At the r²SCAN level, TaRu$_3$ [P6$_3$/mmc] shows a lightness in the CIE L*a*b* color space of 83, a CIELAB red-green coordinate a* of 2, a CIELAB b* of 2 and a chroma (C*$_{ab}$) of 2. At the r²SCAN level, Sc$_2$ZrPt$_9$ [P4/mmm] shows a lightness in the CIE L*a*b* color space of 81, a CIELAB red-green coordinate a* of 1, a CIELAB b* of -3 and a chroma (C*$_{ab}$) of 4. At the r²SCAN level, Hf$_4$NbIn$_3$ [P4/mmm] shows a lightness in the CIE L*a*b* color space of 78, a CIELAB red-green coordinate a* of 1, a CIELAB b* of 1 and a chroma (C*$_{ab}$) of 2. At the r²SCAN level, La$_2$Ni$_4$InAs$_3$ [P-4m2] shows a lightness in the CIE L*a*b* color space of 73, a CIELAB red-green coordinate a* of 1, a CIELAB b* of 4 and a chroma (C*$_{ab}$) of 4. According to r²SCAN, YMgNiPd [F-43m] has a lightness in the CIE L*a*b* color space of 81, a CIELAB red-green coordinate a* of 4, a CIELAB b* of 7 and a chroma (C*$_{ab}$) of 8. According to r²SCAN, RhPd$_3$B$_2$ [Pm] has a lightness in the CIE L*a*b* color space of 74, a CIELAB red-green coordinate a* of 1, a CIELAB b* of 4 and a chroma (C*$_{ab}$) of 5. At the r²SCAN level, Ca2Rh3Ir2B4 [Fmmm] shows a lightness in the CIE L*a*b* color space of 74, a CIELAB red-green coordinate a* of 3, a CIELAB b* of 1 and a chroma (C*$_{ab}$) of 4. According to r²SCAN, CaMg$_9$Ni$_3$ [C2/m] has a lightness in the CIE L*a*b* color space of 87, a CIELAB red-green coordinate a* of -2, a CIELAB b* of -2 and a chroma (C*$_{ab}$) of 3.